First-principles data

crystal; symmetry; case; functional; remark; result; experimental value
IrCu; R-3m; -; GGA-PBEsol; -; "density 16.41 g/cm³; mean distance to the nearest neighbour 2.609 Å; lattice constant a 2.662 Å; lattice constant c 12.65 Å; shortest distance from Ir to another atom 2.609 Å"; -
MgPbZr2O6; Pmm2; -; GGA-PBEsol; -; "density 5.957 g/cm³; mean distance to the nearest neighbour 2.025 Å; lattice constant a 4.015 Å; lattice constant b 5.783 Å; lattice constant c 6.121 Å; mean distance from the Mg site to its 5 nearest neighbours 2.319 Å"; -
L21 YbAu2In; -; -; GGA-PBEsol; -; "density 14.22 g/cm³; mean distance to the nearest neighbour 2.957 Å; lattice constant a 6.829 Å; mean distance from the Yb site to its 8 nearest neighbours 2.957 Å"; a = 6.86 Å (Heusler type, 298 K, cubic cell doubled relative to CsCl cell)
Ni3Pd; P6_3/mmc; -; GGA-PBE; -; "density 9.681 g/cm³; mean distance to the nearest neighbour 2.517 Å; lattice constant a 5.159 Å; lattice constant c 4.204 Å; shortest distance from Pd to another atom 2.580 Å"; -
InB3N2P2; P3m1; -; PBE+D3(BJ); -; "density 4.040 g/cm³; mean distance to the nearest neighbour 1.869 Å; lattice constant a 2.643 Å; lattice constant c 16.12 Å; mean distance from the In site to its 6 nearest neighbours 2.643 Å"; -
MgAgZnGe; F-43m; -; GGA-PBEsol; -; "density 6.476 g/cm³; mean distance to the nearest neighbour 2.823 Å; lattice constant a 6.520 Å; mean distance from the Ge site to its 8 nearest neighbours 2.823 Å"; -
IrCoNiSi6; I4mm; -; GGA-PBE; -; "density 6.345 g/cm³; mean distance to the nearest neighbour 2.353 Å; lattice constant a 3.866 Å; lattice constant c 16.75 Å; mean distance from the Ir site to its 8 nearest neighbours 2.464 Å"; -
Ge5As3; Pm-3m; -; GGA-PBE; -; "density 6.072 g/cm³; mean distance to the nearest neighbour 2.719 Å; lattice constant a 5.438 Å; mean distance from the Ge site to its first shell of neighbours 2.719 Å"; -
B2 LaTe; -; -; r²SCAN; -; "density 7.211 g/cm³; mean distance to the nearest neighbour 3.416 Å; lattice constant a 3.944 Å; shortest distance from La to another atom 3.416 Å"; LaTe (cubic, Fm-3m): density 6.68 g/cm³ (theoretical density)
InS; P6_3/mmc; -; PBE+D3(BJ); -; "density 4.668 g/cm³; mean distance to the nearest neighbour 2.528 Å; lattice constant a 3.869 Å; lattice constant c 16.12 Å; mean distance from the S site to its 3 nearest neighbours 2.528 Å"; InS (Pnnm): density 5.18 g/cm³
Zn4GeSi3Sb8; P-4; -; LDA; -; "density 5.399 g/cm³; mean distance to the nearest neighbour 2.586 Å; lattice constant a 6.003 Å; lattice constant c 11.88 Å; mean distance from the Sb site to its first shell of neighbours 2.592 Å"; -
FeRhNi2; Fm-3m; -; GGA-PBE; doubtful: a missing or small moment may come from starting with too little spin, or none; "density 9.800 g/cm³; mean distance to the nearest neighbour 2.477 Å; lattice constant a 5.720 Å; mean distance from the Rh site to its 8 nearest neighbours 2.477 Å"; -
RbMgNdHg; F-43m; -; GGA-PBEsol; not the ground state; "density 5.776 g/cm³; mean distance to the nearest neighbour 3.488 Å; lattice constant a 8.056 Å; mean distance from the Rb site to its 8 nearest neighbours 3.488 Å"; -
TiPtAl2; Fm-3m; uniaxial strain ε = +1% along [110]; GGA-PBE; -; "density 8.075 g/cm³; mean distance to the nearest neighbour 2.696 Å; shortest distance from Al to its first shell of neighbours 2.695 Å; longest distance from Al to its first shell of neighbours 2.718 Å; mean transverse strain -0.306 %"; -
Ni2W3; Immm; -; GGA-PBEsol; -; "density 16.25 g/cm³; mean distance to the nearest neighbour 2.593 Å; lattice constant a 2.627 Å; lattice constant b 3.827 Å; lattice constant c 13.59 Å; mean distance from the Ni site to its 14 nearest neighbours 2.811 Å"; -
AuScSe2; I4_1/amd; -; GGA-PBE; -; "density 7.295 g/cm³; mean distance to the nearest neighbour 2.728 Å; lattice constant a 5.413 Å; lattice constant c 12.43 Å; mean distance from the Au site to its 4 nearest neighbours 2.728 Å"; -